Computed values

At the PET-OMat-S (machine-learned potential) level, cubic Co1 Ir1 Sc2(110) surface [Fm-3m] (8.9 Å film) shows a γ_surf of 1.7 J/m2. According to r²SCAN, the (010) surface of InAuZrTe3 [P21/m] (6.1 Å film) (remark: doubtful: it includes the strain energy of another functional's geometry) has a γ_surf of 0.4 J/m2.